Compound; Space group; Method; Centre of the most intense infrared absorption band [1/cm]; Maximum IR mode intensity [km/mol]; Total IR intensity [km/mol]; Maximum polar-mode LO frequency ω_LO [1/cm]
Pt3P2S8; P-3m1, #164; r²SCAN+rVV10 and r²SCAN; 722; 1956; 2543; 758